Calculated properties

formula, symmetry, functional, result
Cd2TiO4 (cadmium titanium oxide), Fd-3m, r2SCAN + SOC, Eg (r2SCAN+SOC) 2.93 eV
Y3Mg3Au2Zn intermetallic, P-62m, r2SCAN, shear modulus of elasticity 28.8 GPa; E 76.0 GPa; negative ratio of transverse to axial strain 0.32; volumetric mass density 6.52 g/cm^3; B 70.7 GPa; universal elastic anisotropy index 1.4
HfH2S, R3m, r2SCAN, K0 128 GPa
NiRh2Pd2, P-3m1, r2SCAN, saturation magnetization 0.57 T; Fermi-level spin polarization -19 %